full-Heusler AlFe2Nb (space group Fm-3m), biaxially strained by -1% in the (110) plane by OFR2 => E_strain 4.186 meV/atom, direction-averaged in-plane stress σip (positive for tension) -4.969 GPa
SnV2Zr2Ge (space group Imma) by r2SCAN => computed Eg 0.00 eV
Sn2AuRh (space group P-3m1) by MACE-MPA-0 (machine-learned potential) (remark: without LO-TO splitting) => highest phonon wavenumber at q = 0 (without LO–TO splitting) 175 cm^-1
Rb2MgCdAs2 (space group P-4m2) by LDA => directionally averaged hole effective mass (harmonic mean) 0.432 m_e, Hill shear modulus 14.48 GPa, VRH Young's modulus 37.12 GPa, elastic stiffness coefficient c11 71.30 GPa, elastic stiffness coefficient c12 10.30 GPa